crystal & system & method & remark & IR intensity per cell with the field normal to the surface [km/mol] \\
\hline
Si(100)-2×1 saturated with one NH2 and one H per dimer (NH2 groups aligned on one side of the row) & band of the wag of CH2 bonded to C and N (mixed with the umbrella of CH3 bonded to C; 3 modes per cell) at the reacting site after the step N-H* + Hf(NEtMe)4 → N-Hf(NEtMe)3* + HNEtMe, A_cell = 1.2 nm² & r2SCAN+rVV10 & not checked against measurements; the product may have lower forms & 1.5 \\
α-cristobalite SiO2(101) surface with 4.9 single silanol groups per nm² & band of the antisymmetric C-H stretch of CH3 bonded to N (the higher in wavenumber of 2 such; 5 modes per cell) at the reacting site after the step O-H* + Mo(NMe2)4 → O-Mo(NMe2)3* + HNMe2, A_cell = 1.6 nm² & rev-vdW-DF2 & not checked against measurements; the product may have lower forms & 4.0 \\